A thin (001)-oriented layer of ZrAuAl2 (slab thickness of about 13 Å, indexed in the ordered cell, Al atoms nearest the surface replaced with Sn) was studied in GGA-PBEsol, where its workfunction equals 4.55 eV.
Within BEEF-vdW, a (110)-oriented surface of Ru2NiGeSi2 (space group P4/mmm) (4.2-Å-thick slab) is found to have a workfunction of 5.05 eV.
Within GGA-PBEsol, the (010) surface of Sr2CaGa2Ge2 (space group Immm) (11.6 Å film) is found to have a workfunction of 3.42 eV.
Within r²SCAN, the (10-10) surface of MgHfAs2 (space group R-3m) (6.6 Å film) is found to have a workfunction of 4.85 eV.
A thin (11-20)-oriented layer of ScPdSi (slab thickness of about 11 Å, indexed in the ordered cell, Pd atoms nearest the surface replaced with Ag) was studied in r²SCAN, where its workfunction equals 4.44 eV.
A (100)-oriented surface of uranium diarsenide (space group P4/nmm) (7.8-Å-thick slab) was studied in DFT-LDA, where its workfunction equals 4.41 eV.
A (110)-oriented surface of TaMn (space group Pm-3m) (8.6-Å-thick slab) was studied in HSE, where its workfunction equals 4.79 eV.
Within MS-B86bl, a (110)-oriented surface of MgAg2In (space group Fm-3m) (4.7-Å-thick slab) is found to have a workfunction of 4.01 eV.
Within r²SCAN, a (10-11)-oriented surface of omega-phase titanium (15.9-Å-thick slab) is found to have a workfunction of 4.01 eV. Experiment gives Ti (P63/mmc) a work function of 4.33 eV (clean surface in vacuum).
A (100)-oriented surface of Au4Ag3In2 (space group C2/m) (8.8-Å-thick slab) was studied in TM, where its workfunction equals 4.24 eV.
A (10-10) film of Mg3Sc3Pd2Au (about 12 Å thick (on the ordered crystal's own axes), with Cd for the outermost Mg) was studied in vdW-DF-cx, where its workfunction equals 3.14 eV.
Within rev-vdW-DF2, a (100)-oriented surface of Hf2MoZn2 (space group Cmmm) (7.3-Å-thick slab) is found to have a workfunction of 4.03 eV.
Within BLYP, a (110)-oriented surface of ordered Mg0.2Zn0.8Rh (space group P4/mmm) (4.2-Å-thick slab) is found to have a workfunction of 3.95 eV.
Within TM, an atomically thin sheet of NbSn2S4Se2 (space group C2/m) (2-layer slab) is found to have a workfunction of 5.54 eV.
Within vdW-DF2, the (001) surface of ZrPdSn (space group Pnma) (11.8 Å film) is found to have a workfunction of 4.93 eV.
Within DFT-LDA, a (100)-oriented surface of Cu2In2Sb (space group C2/m) (12.8-Å-thick slab) is found to have a workfunction of 4.32 eV.